First-principles data

[PBEsol on HSE06 geometries] GaN, Rh_i center, charge 0, spin 1/2, about C1 symmetry, nucleus: N with 4 Ga at 1.91 to 2.12 Å and 1 Rh at 2.29 Å, 2.29 Å from the atom with the most spin: isotropic part of the nitrogen-14 hyperfine tensor = 10.7 MHz, dipolar hyperfine coupling T of ¹⁴N (A∥ = A_iso + 2T) = 3.61 MHz, ¹⁴N NQCC = 0.97 MHz, spin density integrated over the atom's Voronoi cell = 0.073 electrons